First-principles data

DFT-HSE06 run on Mg4CdHg5S2Se8 [Pm] (remark: doubtful: it includes the strain energy of another functional's geometry) finished: enthalpy of mixing ΔH_mix from the R3m end members Mg₂Cd₃SSe₄ and Mg₂Hg₃SSe₄ = 0.584 meV per atom